First-principles data

[r2SCAN] Ru3Pa2Si (space group R-3m, No. 166): average volume per atom = 17.1 Å^3/atom
[r2SCAN] BiTi2 (space group I4/mmm, No. 139): largest atomic magnetic moment = 1.38 Bohr magnetons, spontaneous magnetization = 0.00 T, Fermi-level spin polarization magnitude = 0.0 %, energy of the lowest non-ferromagnetic order relative to the ferromagnetic state = -96 meV per magnetic atom
[r2SCAN] RbMnBrCl3 (space group R3): mass density = 3.02 g/cc, formation energy with respect to competing phases = 39 meV/atom, cohesive energy = 3.12 eV per atom
[r2SCAN] BeIr2YB2 (space group Cmmm, No. 65): average volume per atom = 12.0 Å^3/atom
[HSE06] Hf3Li2O7 (space group P-1, No. 2): net magnetization = 0.00 μB/atom
[r2SCAN] Be4MgO5 (space group P2_1, No. 4): calculated band gap E_g = 6.95 eV
[r2SCAN] spinel Ge3N4: ε_elec from r2SCAN = 6.31
[HSE06] InMgPTe (space group Pmn2_1, No. 31): net magnetization = 0.00 μB/atom